Computed values

## Cs5Nb2S4Br9 (Immm)
DFT-HSE06 results
calculated width of the largest electronic gap close to EF: 2.897 eV
calculated energy gap between occupied and unoccupied states: 2.897 eV

## RbF2 (I4/mmm)
HISS+SOC results
remark: doubtful: the average over energy may be far from the value at the Fermi level itself, and can even change the other way
DOS within ~0.4 eV of EF: 0.830 states/eV per atom